## TiWC2 (P63/mmc)
DFT (PBEsol) results
bulk modulus B: 338 GPa

## HfZr₂TiHg₄ (P4/mmm)
DFT (PBEsol) results
calculated density: 12.71 g/cm^3
formation energy with respect to competing phases: 10 meV atom⁻¹
electronic DOS g(EF): 0.84 per eV per atom

## RuN₃F₂ (C2/m)
r2SCAN+rVV10 results
calculated density: 3.49 g/cm^3
formation energy with respect to competing phases: 5 meV atom⁻¹
cohesive energy (E_coh): 4.66 eV atom⁻¹

## SrCaBr₂F₂ (P4mm)
r2SCAN+rVV10 results
net magnetization: 0.0 Bohr magnetons per atom

## Zr₅Pt₂Pb (Cmcm)
r2SCAN meta-GGA results
theoretical energy band gap: 0.0 eV

## Cs₂MgSnTe₄ (C2/c)
r2SCAN+rVV10 results
heat of formation: -0.9 eV atom⁻¹

## Ga₂Al₄Sb₃As₃ (I-42d)
r2SCAN+rVV10 results
rigidity modulus: 39 GPa
Young's modulus (Y): 97 GPa

## MoTc2Ge (P42/mmc)
r2SCAN meta-GGA results
net magnetization: 0.0 Bohr magnetons per atom

## Cu₁₃Cd₂Sn₃ (I-4m2)
r2SCAN, at 300 K with vibrations results
V(300 K) from r2SCAN with phonon contributions: 14.48 Å³/atom

## CaSn₂N₂ (R-3m)
HSE06+D3 results
V/N: 17 Å³/atom

## YCuO₂ (P2/c)
r2SCAN meta-GGA results
calculated density: 5.30 g/cm^3
formation energy with respect to competing phases: 47 meV atom⁻¹
cohesive energy (E_coh): 5.99 eV atom⁻¹

## SrAlH₅ (P2₁2₁2₁)
r2SCAN+rVV10 results
bulk modulus B: 44 GPa